First-principles data

compound, case, functional, stockholder (Hirshfeld) charge on Cr [e], Hirshfeld atomic charge of each O [e], stockholder (Hirshfeld) charge on F [e], Hirshfeld atomic spin population of chromium, spin population (Hirshfeld) of each oxygen atom, Hirshfeld atomic spin population of fluorine
gaseous CrO2F⁻, "triplet, anion of: fluorodioxochromium", ωB97X-D3(BJ), 0.51, -0.55, -0.42, 2.04, -0.05, 0.06